Simulation summary

Q: What does DFT-r2SCAN give for Sr3Nb2O8 (R-3m, no. 166)?
A: The formation energy is -3.14 eV/atom.

Task: estimate the DFT-r2SCAN result for HfFe2Si2 (I4/mmm, no. 139).
Answer: density 8.21 g/cm³, cohesive energy 5.50 eV/atom and states at Fermi level 0.26 per eV per atom

Q: What does DFT-r2SCAN give for InGaW6Te6 (P-6)?
A: The net magnetic moment is 0.00 μB/atom.

Task: estimate the DFT-r2SCAN result for a (110)-oriented NiPd2Te2 surface (C2, no. 5) (without spin polarization).
Answer: surface energy 0.55 J/m2

Task: estimate the DFT-r2SCAN result for the (111) surface of Y4NiS3 (P2/c) (no spin).
Answer: work function 2.80 eV

Q: What does r²SCAN+rVV10 give for (H3O)NH4Ge2I6 (R3, no. 146)?
A: The bulk modulus is 13 GPa.

Q: What does DFT-HSE06 give for Ba2GeO4 (Pnma)?
A: The calculated band gap is 5.93 eV.

Q: What does DD-r²SCANH with spin-orbit coupling give for Tl2CuVSe4 (Fddd, no. 70)?
A: The calculated band gap is 1.64 eV.

Q: What does DFT-r2SCAN give for HgZn2Si3As6 (C2, no. 5)?
A: The electronic permittivity by r2SCAN is 12.27.

Q: What does DFT-HSE06 give for dibasic strontium phosphate (SrHPO4) (P2_12_12_1, no. 19)?
A: The calculated band gap is 7.10 eV.

Task: estimate the DFT-r2SCAN result for Cu6PtO8 (C2/m, no. 12).
Answer: bulk modulus 73 GPa

Q: What does DFT-PBEsol give for a (001)-oriented Nb2CoOsSn2 surface (I-42d, no. 122) (without spin polarization)?
A: The surface energy is 2.03 J/m2.

Q: What does r²SCAN+rVV10 give for K8Sr9Sn7HCl38F (P1, no. 1)?
A: The bulk modulus is 27 GPa.

Task: estimate the DFT-r2SCAN result for rhombohedral perovskite LaCuO3.
Answer: net magnetic moment 0.00 μB/atom

Q: What does DFT-r2SCAN give for the neutral point defect V_O in normal spinel magnesium gallate?
A: The change of the net moment by a vacancy is 0.00 μB.

Q: What does DFT-r2SCAN give for Ti2AgC (R-3m, no. 166) (remark: the magnetic order is undecided)?
A: The net magnetic moment is 0.15 μB/atom.